First-principles data

At the PET-OMAD-S (machine-learned potential) level, In2Ga2PAs3 in R3m (+1% biaxial strain in the (10-10) plane) shows a volume per atom of 25.1 Å^3/atom.